First-principles data

* soluble anhydrite (calcium sulfate) in P6_222: DFT-r2SCAN bulk modulus B 66 GPa [experiment: CaSO4 (anhydrite, Cmcm): bulk modulus = 54.9 GPa (single crystal, 298 K, adiabatic)]